Computed values

When an O atom (bonded to 2 In and 1 Zn; 2.81 Å from the defect) at interstitial H (charge +1; as a hydroxyl; nearest metals Ga at 2.3 Å, Ga at 2.7 Å, Zn at 2.7 Å, In at 2.8 Å and Zn at 3.0 Å) in amorphous InGaZnO4 (cooled at 270 K/ps) is calculated with r2SCAN (remark: not checked against measurements; a learned potential made the glass; without the cell's charged background, about 0.2 eV higher per unit of positive charge; with the core hole its sign may differ), the O 1s binding energy shift in the initial-state approximation, relative to the O mean in the pristine film is -0.16 eV and the change in the atom's initial-state O 1s binding energy on introducing the defect is 0.17 eV.